* O2 adsorbed on Si-terminated IrSi(011) (axes b < a < c): detailed balance with unit sticking on optB88-vdW//rev-vdW-DF2 (remark: the same calculation in rev-vdW-DF2 missed its lab check on binding energies; some starts fell apart, so it may be short-lived) log10(k_des/s⁻¹) at 200 °C -8.1, log10(k_des/s⁻¹) at 300 °C -3.9, log10(k_des/s⁻¹) at 400 °C -0.9
* CH3CH(CH3)NCHCH3(ads) on Al-terminated CuAl2(001), θ phase: detailed balance with unit sticking on RPBE//rev-vdW-DF2 (remark: the same calculation in rev-vdW-DF2 missed its lab check on binding energies) log10(k_des/s⁻¹) at 200 °C 10.4, log10(k_des/s⁻¹) at 300 °C 11.9, log10(k_des/s⁻¹) at 400 °C 12.9
* CH3CCC(CH3)O on Ru/Si-terminated RuSi(110) (CsCl prototype): detailed balance with unit sticking on r2SCAN+rVV10//rev-vdW-DF2 (remark: the same calculation in rev-vdW-DF2 missed its lab check on binding energies) log10(k_des/s⁻¹) at 200 °C -7.9, log10(k_des/s⁻¹) at 300 °C -3.0, log10(k_des/s⁻¹) at 400 °C 0.4
* surface-bound TaBr3 on aluminum-terminated Al3Ta(110): detailed balance with unit sticking on RPBE//rev-vdW-DF2 (remark: the same calculation in rev-vdW-DF2 missed its lab check on binding energies) log10(k_des/s⁻¹) at 200 °C -11.8, log10(k_des/s⁻¹) at 300 °C -6.5, log10(k_des/s⁻¹) at 400 °C -2.9